At the r²SCAN level, the (100) surface plane of monoclinic La₃Au₇Ge₄ (space group C2/m) shows a surface energy σ of 0.9 J m⁻².